Computed values

According to DFT (PBEsol), a neutral native As interstitial in K₂Sc₂As₂O (I4/mmm) (35-atom cell, from the pure elements) has a defect formation energy of 1.84 eV.

At the MACE-MPA-0 (machine-learned potential) level, a neutral Ta vacancy (site 2 of 3) in Ta₃NbC (P1̄) (30-atom cell, from the pure elements) shows a defect formation energy of 4.08 eV.

At the r2SCAN+rVV10 level, neutral Pd on the Co site (next to 2 Co, 4 Fe and 6 Pd) in Fe₃Co₂Pd₄Ni₃ (Pmm2) (48-atom cell, from the pure elements) (remark: doubtful: it includes the strain energy of another functional's geometry) shows a defect formation energy of -0.32 eV.

According to r2SCAN meta-GGA, a neutral P-on-Sb antisite (site 1 of 3) in Ga6PAs2Sb3 (Cm) (36-atom cell, from the pure elements) has a defect formation energy of -0.45 eV.

At the r2SCAN meta-GGA level, a neutral Y vacancy in Y₃PdAuAgIn₃ (P3) (27-atom cell, from the pure elements) (remark: doubtful) shows a defect formation energy of 3.10 eV.

According to SevenNet-0+D3(BJ) (machine-learned potential), a neutral Ga-on-P antisite (site 3 of 8) in Ga3AlP4 (P3m1) (48-atom cell, from the pure elements) has a defect formation energy of 1.44 eV.

At the r2SCAN meta-GGA level, a neutral Ge vacancy (site 2 of 4) in ordered Sn₀.₅Ge₃.₅C (I4̄m2) (50-atom cell, from the pure elements) shows a defect formation energy of 0.42 eV.

According to TM, a neutral Ni-on-Pt antisite in Fe3PtNi4 (I4/mmm) (32-atom cell, from the pure elements) (remark: doubtful: it includes the strain energy of another functional's geometry) has a defect formation energy of 0.53 eV.

According to DFT-LDA, neutral Ge on the Se site (site 1 of 3) in SnGe₆Se₃Te₄ (Cm) (56-atom cell, from the pure elements) (remark: doubtful: it includes the strain energy of another functional's geometry) has a defect formation energy of 1.69 eV.

According to SG4, neutral In on the Sn site (5-fold site) in La₂Rh₄InSn₃ (P4̄m2) (30-atom cell, from the pure elements) (remark: doubtful: it includes the strain energy of another functional's geometry) has a defect formation energy of 0.86 eV.

According to DFT-LDA, a neutral Sn vacancy (site 4 of 6) in Sn₆GeSi₅ (P3m1) (36-atom cell, from the pure elements) (remark: doubtful: it includes the strain energy of another functional's geometry) has a defect formation energy of 1.41 eV.

According to r2SCAN meta-GGA, a neutral O vacancy in Ba₆In₂O (P2₁/c) (36-atom cell, from the pure elements) has a defect formation energy of 5.47 eV.

At the r2SCAN+SOC level, neutral Mg on the Al site in Mg₂Ir₅AlB₂ (P4/mbm) (40-atom cell, from the pure elements) shows a defect formation energy of 1.66 eV.

At the OFR2 level, neutral Ga on the P site in Fe₅GaP (P4/mmm) (28-atom cell, from the pure elements) (remark: doubtful: it includes the strain energy of another functional's geometry) shows a defect formation energy of 1.83 eV.

According to r2SCAN+D3(BJ), a neutral Cd vacancy (next to 1 S and 3 Te) in MgCd₃STe₃ (R3m) (32-atom cell, from the pure elements) has a defect formation energy of 3.07 eV.

According to BEEF-vdW, a neutral Rh vacancy in RuRhGa₂ (P4/mmm) (32-atom cell, from the pure elements) (remark: doubtful: it includes the strain energy of another functional's geometry) has a defect formation energy of 1.28 eV.